Compound  Space group  Theory  log-log slope of magnetic moment versus volume  Bulk modulus [GPa]
Ti<sub>3</sub>TaFe  C2/m  r²SCAN  5.75  135